compound	symmetry	system	theory	remark	electron effective mass [electron masses]
CoI3	C2/m, no. 12	2D sheet, 2-layer	DFT-HSE06	doubtful	4.76
La2GeI2	P-3m1	sheet, 2 layers	PBEsol+D3	doubtful: the gap is so narrow that the bands may be inverted	0.20
K2Rb2CdP2	R3m, no. 160	-	SCAN+rVV10	-	0.28
RaAs2O6	P-31m, no. 162	-	DFT-PBEsol	-	0.40
YSeF	P4/nmm, no. 129	-	DFT-r2SCAN	-	0.40
Sb4O7	P-1, no. 2	-	DFT-PBEsol	-	0.88
ScPb2BiO6	P21/c, no. 14	-	DFT (LDA)	doubtful	0.53
Pb4Cd3S3Se4	Cm	-	DFT-PBEsol	doubtful: the gap is so narrow that the bands may be inverted	0.25
β-NaS	P63/mmc, no. 194	-	mTASK	-	0.75
LiSbO2	P4/nmm	-	DFT-HSE06	-	0.27
NaRaIrH6	F-43m, no. 216	-	r2SCAN+rVV10+SOC	-	0.69
Ba3AlInO6	Cmcm, no. 63	-	DFT-r2SCAN	-	0.48
HfNAt	Pmmn	-	rev-vdW-DF2	-	0.38
BaCaMgMoO6	F-43m	-	DFT-r2SCAN	-	1.12
Sr6IrRhC6P4N2	Pm, no. 6	-	DFT-PBEsol	doubtful: the gap is so narrow that the bands may be inverted	2.00
In5GaSe3S3	Cm, no. 8	2D sheet, 2-layer	rVV10	-	0.17
Na2SnI3Cl	Amm2, no. 38	-	DFT-PBEsol	-	0.58
MgPbBr4	P2/m, no. 10	2D sheet, 2-layer	TASK	doubtful	1.17
Cs2Rb2K4Pd3PtTe8	P1	-	DFT-HSE06	doubtful	0.46
Janus SnSSe	-	2D sheet, 1L	rev-vdW-DF2	-	0.35
RbCl3	P-1, no. 2	-	DFT-r2SCAN	doubtful	0.68
Mg2Zn2S3Te	Cm, no. 8	-	DFT-PBEsol	-	0.19
Sr3STeSe	P2/m, no. 10	-	GLLB-SC	doubtful	0.41
Sc2BiSbTe6	Cm	-	r2SCAN+D3(BJ)	-	0.46
Li2PdI6	P-31m, no. 162	-	mBEEF	doubtful	1.93
NaTlCl4	I41/a, no. 88	-	DFT-r2SCAN	-	0.51
Lu2TaNbO8	C2	-	DFT-r2SCAN	-	3.25
In3GaAl2As2P4	Cm, no. 8	-	DFT-PBEsol	-	0.09
ScSbSe2S	Pm, no. 6	-	r2SCAN+D3(BJ)	-	0.69
Pb3ZnSTe3	Amm2, no. 38	-	DFT (LDA)	-	0.16
BaSeS	Cc, no. 9	-	DFT-PBEsol	-	0.27
Cs5AgO2Te	P4/mmm, no. 123	-	MS2	doubtful	0.61